Computed values

alpha-quartz GeO2 [P3_121, #152], vacancy–Hf complex (VO–HfGe), charge +1, spin 1/2, about C1 symmetry, nucleus: Ge with 3 O at 1.77 to 1.78 Å, with the most spin / hybrid DFT (HSE06) (remark: this charge is never the stable one) / nuclear quadrupole coupling constant C_Q of ⁷³Ge -9.43 MHz / asymmetry parameter η 0.61 / net spin within the atom's Voronoi cell 0.618 electrons / s-projected spin magnetization within the atom's PAW sphere 0.186 electrons / atomic p spin population ρ_p (PAW sphere) 0.189 electrons / atomic d spin population ρ_d (PAW sphere) 0.008 electrons